Simulation summary

Compound & Case & Method & Remark & Result \\
\hline
low-density a-InGaZnO4 (ρ = 4.75 g/cm³) & O atom (bonded to 3 In and 1 Ga at 1.97 to 2.31 Å), defect-free, quenched sample 7 & r2SCAN with semicore states & such values missed their lab check; a learned potential made the glass & NQCC C_Q for ¹⁷O 2.13 MHz \\
a-InGaZnO (In:Ga:Zn = 5:1:6) & O atom (bonded to 1 In and 3 Zn at 1.90 to 2.25 Å), defect-free, quenched sample 2 & DFT (r2SCAN) & such values missed their lab check; a learned potential made the glass & NQCC C_Q for ¹⁷O -1.39 MHz; EFG asymmetry parameter η 0.76 \\
a-InGaZnO (In:Ga:Zn = 10:1:1) & O atom (bonded to 2 In and 1 Zn; 3.65 Å from the defect) at interstitial H (charge +1; as a hydroxyl; nearest metals In at 2.7 Å, In at 2.7 Å, In at 2.8 Å, In at 2.8 Å and In at 2.9 Å) & HSE06 on r2SCAN geometries & such values missed their lab check; a learned potential made the glass & NQCC C_Q for ¹⁷O 4.28 MHz \\
a-InGaZnO (In:Ga:Zn = 2:2:1) & O atom (bonded to 2 Ga and 1 Zn; 3.50 Å from the defect) at interstitial H (charge -1; as a hydroxyl; nearest metals Zn at 2.5 Å, In at 2.7 Å, In at 2.8 Å, Ga at 2.9 Å and Zn at 2.9 Å) & LAK on r2SCAN geometries & such values missed their lab check; a learned potential made the glass; it may ionize in a larger cell; metals trap two of the electrons, and in HSE06 such forms are almost never as stable as charge +1; includes a lasting rearrangement of the glass & NQCC C_Q for ¹⁷O 3.77 MHz \\
amorphous In-Zn oxide (In:Zn = 1:1) & O atom (bonded to 1 In and 3 Zn; 3.32 Å from the defect) at interstitial H (charge +1; as a hydroxyl; nearest metals Zn at 2.2 Å, Zn at 2.3 Å, In at 2.4 Å, Zn at 2.8 Å and In at 2.9 Å) & DFT (r2SCAN) & such values missed their lab check; a learned potential made the glass & NQCC C_Q for ¹⁷O -1.71 MHz; EFG asymmetry parameter η 0.62 \\
amorphous In-Ga-Zn oxide (In:Ga:Zn = 2:1:1) & O atom (bonded to 2 In and 1 Ga; 3.97 Å from the defect) at interstitial H (charge +1; as a hydroxyl; nearest metals In at 2.5 Å, Ga at 2.7 Å, In at 2.7 Å, In at 2.8 Å and In at 3.1 Å) & LAK on r2SCAN geometries & such values missed their lab check; a learned potential made the glass & NQCC C_Q for ¹⁷O 4.71 MHz \\
a-InGaZnO (In:Ga:Zn = 1:3:2) & O atom (bonded to 2 Ga and 1 Zn; 2.50 Å from the defect) at an O vacancy holding two H (charge 0; as two H on metals; the missing O was bonded to 2 In and 1 Ga; nearest metals In at 1.8 Å, Ga at 1.8 Å, In at 2.3 Å, Ga at 3.1 Å and Ga at 3.2 Å) & LAK on r2SCAN geometries & such values missed their lab check; a learned potential made the glass & NQCC C_Q for ¹⁷O 5.12 MHz \\
Ga2O3 with an amorphous structure & O atom (bonded to 3 Ga; 3.63 Å from the defect) at interstitial H (charge -1; as a hydroxyl; nearest metals Ga at 2.2 Å, Ga at 2.7 Å, Ga at 3.0 Å, Ga at 3.2 Å and Ga at 3.3 Å) & HSE06 on r2SCAN geometries & such values missed their lab check; a learned potential made the glass; metals trap two of the electrons, and in HSE06 such forms are almost never as stable as charge +1; includes a lasting rearrangement of the glass & NQCC C_Q for ¹⁷O 3.33 MHz \\
a-InGaZnO (In:Ga:Zn = 3:1:2) & O atom (bonded to 2 In and 1 Zn at 2.00 to 2.18 Å), defect-free, quenched sample 5 & LAK on r2SCAN geometries & such values missed their lab check; a learned potential made the glass & NQCC C_Q for ¹⁷O 4.12 MHz \\
a-InGaZnO (In:Ga:Zn = 4:2:3) & O atom (neighbours Zn at 2.01 Å (which has 5 O), In at 2.11 Å (5 O), In at 2.12 Å (5 O), Ga at 2.15 Å (5 O); 2.77 Å from the defect) at an O vacancy (charge +2; the missing O was bonded to 2 In and 1 Ga; nearest metals In at 2.3 Å, In at 2.3 Å, Ga at 2.4 Å, Zn at 2.6 Å and Zn at 3.4 Å) & HSE06 on r2SCAN geometries & such values missed their lab check; a learned potential made the glass; the sign means little, as η is near 1 & NQCC C_Q for ¹⁷O -2.86 MHz; EFG asymmetry parameter η 0.80 \\
In2O3 with an amorphous structure & O atom (bonded to 4 In; 3.28 Å from the defect) at an O vacancy holding one H (charge -1; as H on metal; the missing O was bonded to 3 In; nearest metals In at 1.4 Å, In at 1.9 Å, In at 2.3 Å, In at 3.1 Å and In at 3.8 Å) & LAK on r2SCAN geometries & such values missed their lab check; a learned potential made the glass; metals trap two of the electrons, and in HSE06 such forms are almost never as stable as charge +1 & NQCC C_Q for ¹⁷O 3.59 MHz \\
a-InGaZnO (In:Ga:Zn = 1:3:6) & O atom (bonded to 2 Ga and 1 Zn; 2.92 Å from the defect) at interstitial H (charge -1; as H on metal; nearest metals Ga at 1.6 Å, In at 2.4 Å, Zn at 2.9 Å, Ga at 2.9 Å and Ga at 3.0 Å) & HSE06 on r2SCAN geometries & such values missed their lab check; a learned potential made the glass; usually not the lowest form at this charge & NQCC C_Q for ¹⁷O 5.42 MHz \\